DFT results

We ran r2SCAN+D4 on trigonal InAlPAs (P3m1, #156) (+3% shear, axes [1-100] and [0001]) and found that its orientationally averaged electronic relative permittivity ε_r,∞ is 8.908 and its orientationally averaged refractive index in the long-wavelength limit is 2.985.
We ran PBEsol on hexagonal BaCuSi (P63/mmc, #194) and found that its electrical resistivity at 300 K is 30.2 uOhm cm.
We ran PBEsol on GeSi5 (Cmc21) and found that its heat of formation is 0.10 eV/atom.
When rhombohedral MgCd2Zn2O5 (R3m, #160) is calculated with SevenNet-0+D3(BJ) (machine-learned potential), the heat of formation is -1.51 eV/atom.
We ran HSE06 on monoclinic Li2BiSbSe4 (P2/m, #10) and found that its lattice parameter a is 6.965 angstrom, its lattice constant b is 4.067 angstrom, its unit cell dimension c is 7.043 angstrom, its D_calc is 5.838 g cm⁻³, its mean nearest-neighbour distance is 2.833 angstrom and its lattice parameter β (conventional cell) is 109.7 °.
We ran r²SCAN on cubic NaLiS (F-43m, #216) and found that its calculated electronic band gap is 3.84 eV.
We ran PBEsol on trigonal Hg4SiGe3Te4 (P3m1, #156) ((0001) in-plane biaxial strain of -2.25%, no out-of-plane cell relaxation) and found that its density of states N(E) averaged over approximately E_F ± 0.4 eV is 0.325 states/eV per atom and its avg. in-plane stress (+ = tension) is -2.173 GPa.
When Li2Se (Fdd2) is calculated with r²SCAN (remark: without LO-TO splitting), the highest-frequency Γ mode without LO–TO splitting is 426 cm⁻¹.
We ran OFR2 on cubic SrPbFeTaO6 (F-43m, #216) (remark: not the ground state) and found that its total magnetic moment per atom is 0.50 μB per atom.
When monoclinic Pd3PtIn4 (Pm, #6) is calculated with PET-MAD-S 1.6 (machine-learned potential), the V/N is 18.3 Å³ per atom.
We ran PET-OMAD-S (machine-learned potential) on trigonal InAl5As4Sb2 (P3m1, #156) (remark: without LO-TO splitting) and found that its highest-frequency Γ mode without LO–TO splitting is 354 cm⁻¹.
When TaW2Mo3 (P4/mmm) is calculated with WC, the density of states N(E) averaged over approximately E_F ± 0.2 eV is 0.493 states/eV per atom.
We ran r2SCAN+rVV10 on monoclinic KAgZn3O4 (Cm, #8) and found that its V/N is 13.3 Å³ per atom.
When tetragonal PtCo2Pd (P4mm, #99) (lattice fixed to that of FeCo2Pd) is calculated with vdW-DF-cx, the total magnetic moment per atom is 0.97 μB per atom.
We ran MACE-MPA-0 (machine-learned potential) on tetragonal TaNi6Sn (P4/mmm, #123) and found that its arithmetic mean of the Voigt and Reuss shear moduli is 92.57 GPa, its polycrystalline Young's modulus (Hill) is 238.9 GPa, its C11 is 295.7 GPa, its C12 is 144.0 GPa, its C13 is 143.6 GPa and its C33 is 261.3 GPa.
When tetragonal Y2GaAlN4 (I-4, #82) (lattice fixed to that of In2GaAlN4) is calculated with AM05, the calculated electronic band gap is 2.46 eV.